crystal & space group & system & method & remark & result \\
\hline
interstitial O in amorphous In-Ga-Zn oxide (In:Ga:Zn = 4:2:3) & - & mean over sites & DD-PBE0 & a learned potential made the glass; not checked against measurements; it may sooner change its charge at most sites; a lower hop is often missed & lowest single-hop barrier (charge 0, the O-O bond passes to another pair of O) 1.41 eV \\
product-side complex in the gas-phase protolytic ligand exchange Nb(CH$_{3}$O)$_{5}$ + HCOOH → Nb(CH$_{3}$O)$_{4}$(HCOO) + CH$_{3}$OH & - & S = 0 & PBE0-D3(BJ)//ωB97X-D3(BJ) & not checked against measurements & H − H(separated reactants) at 298 K -105.1 kJ/mol \\
interstitially incorporated Ir in amorphous Y$_{2}$O$_{3}$ & - & midgap Fermi level & HSE06 on r2SCAN geometries & not checked against measurements; a learned potential made the glass & stable charge state q 1 e \\
CuAl2 & I4/mcm & free-standing 0.57 nm thick (110) film, 5 atomic layers, both faces Al-terminated and cut 1.35 Å above the next Al layer, with 4.9 Cl atoms/nm² adsorbed in an ordered layer on the top face, 300 K, current along [1-1-1] & r²SCAN & not checked against measurements & ballistic conductance normalized to the clean-film value in the same crystallographic direction 0.812 \\
one argon atom introduced into the amorphous MoN structure & - & in one cell, at the highest saddle of the easiest endless path, with nearby atoms Mo 2.30, N 2.39, N 2.42, Mo 2.50, N 2.51 Å away, without zero-point energy & RPBE on rescaled r2SCAN geometries & not checked against measurements; a saddle's energy may be too low, if the glass itself settled; for H in metallic glasses such barriers are mostly above the measured ones; a learned potential made the glass & E$_{a}$,perm per atom (Ar gas reference) 7.89 eV \\
SiCl$_{2}$CH$_{2}$CHCH$_{2}$(ads) → CH$_{2}$CHCH$_{2}$(ads) + SiCl$_{2}$(ads) on mixed-terminated (Co/Si) CoSi$_{2}$(110) & - & - & rev-vdW-DF2 & this method missed its lab check & activation energy from the adsorbed reactant 1.14 eV \\
reconstructed amorphous InGaZnO$_{4}$ with OH, then OH replaced by F at 6.9 per nm² & - & recoil ejection of GaF from the surface, kick along the outward normal to the group GaF as a whole with ligands that it shared with its neighbours, which has 3 Ga-O, 1 Ga-F and 1 F-In bonds to the surface and whose Ga lies 1.70 Å below the highest atom, 1.16 nm² cell at 0 K & r2SCAN molecular dynamics & not checked against measurements; a learned potential made the glass & estimated residual outward kinetic energy of GaFO after escape, for a recoil energy of 14.17 eV 0.26 eV; estimated residual outward kinetic energy of GaFO after escape, for a recoil energy of 16.79 eV 4.19 eV \\
Ru(EtCp)2 adsorbed on fluorinated bixbyite Y2O3(111), with 3.1 bridging F per nm² & - & associative (non-dissociative) adsorption at 0.52 nm⁻² & HSE06-D3//r2SCAN+rVV10 & not checked against measurements & E$_{ads}$ (negative for stable adsorption) -1.58 eV \\
the reaction Ti(CH3)Cl3* → Ti(CH2)Cl3* + H* on Al-terminated Al3Ti(110) precovered with 7.1 CH3 per nm² & - & 1.4 nm² cell & optB88-vdW//rev-vdW-DF2 & the same calculation in rev-vdW-DF2 missed its lab check on clean surfaces' barriers; an adsorbed state may be short-lived; the layer has a lower arrangement that the search missed; the layer rearranges into a higher form than its reference, and a lower one may exist; the search may have missed a lower arrangement of the layer; the layer is metastable; a lower path may have been missed & activation energy from the adsorbed reactant 2.12 eV \\
reaction Ir(cod)(Cp)* + H* → Ir(cod)* + CpH* on Ir(100) & - & cod: 1,5-cyclooctadiene & optB88-vdW//rev-vdW-DF2 & this method puts whole depositions too far uphill & surface reaction energy ΔE, each adsorbate in its own cell -3.31 eV \\
SiH4 adsorbed on Si-terminated tetragonal MoSi2(112) precovered with 2.4 (CH3)3CN per nm² & - & 1.65 nm² cell & RPBE//rev-vdW-DF2 & the same calculation in rev-vdW-DF2 missed its lab check on clean surfaces & adsorption energy (negative values indicate binding) 0.17 eV \\
OH-covered a-HfO$_{2}$ (6.7 per nm²) & - & recoil ejection of Hf(OH) from the surface, 1.19 nm² cell, 0 K, initial velocity along the outward normal given to the whole Hf(OH) unit, which is anchored by 5 Hf-O bonds and whose Hf sits 3.64 Å below the top atom & r2SCAN molecular dynamics & not checked against measurements; a learned potential made the glass & estimated residual outward kinetic energy of HfO(OH)$_{3}$ after escape, for a recoil energy of 24.37 eV 2.84 eV; estimated residual outward kinetic energy of HfO(OH)$_{3}$ after escape, for a recoil energy of 28.14 eV 5.80 eV \\
(2×1)-reconstructed Ge(100) surface with each dimer atom capped by one H & - & Cl atom (in Cl3Si; bonded to Si; one of 3 alike) of the adsorbed product of the step Ge-H* + SiCl4 → Ge-SiCl3* + HCl, adsorbed at a surface density of 0.78 × 10¹⁴ per cm² & r2SCAN ΔSCF on r2SCAN+rVV10 geometries & its lab check passed, but had no case like this; the product may have lower forms & E$_{B}$(Cl 2p3/2) (adsorbate-free surface E$_{vac}$ = 0, calibrated to one experimental line) 204.35 eV \\
SiH$_{2}$I$_{2}$ on nickel-terminated δ-Ni$_{2}$Si(100) (axes b < a < c) with a pre-existing PF$_{3}$ coverage of 2.9 per nm² & - & periodic surface cell of 1.05 square nanometres & optB88-vdW//rev-vdW-DF2 & the same calculation in rev-vdW-DF2 missed its lab check on clean surfaces; the layer rearranges into a higher form than its reference, and a lower one may exist; a pose with a barely broken bond is lower; an adsorbate has partly split; an adsorbed state may be short-lived; it may split as it lands & adsorption energy (negative values indicate binding) -2.26 eV; change in adsorption energy relative to the clean surface (positive = weaker binding) 0.26 eV \\
an O vacancy in amorphous In-Y oxide (In:Y = 5:1) & - & Fermi level at the conduction band minimum, against ½O2 & HSE06 (relaxed in HSE06) & a learned potential made the glass; not checked against measurements & std. dev. of formation energy over sites, q = +2 0.52 eV \\
TaN & #189 & Sn diffusion via vacancies, occupying the Ta lattice site, associated with a missing Ta atom & PBEsol on r2SCAN geometries & not checked against measurements; activation energies built on it missed their lab check & migration energy along [001] 4.58 eV; upper bound on the migration barrier for three-dimensional diffusion 7.06 eV; highest transition-state energy among the impurity hops, referenced to the ground-state impurity–vacancy complex 0.77 eV \\